DFT results

Nb5W4Mo [P4/mmm] by HSE → DOS near E_F (about ±0.2 eV) 0.614 states/eV per atom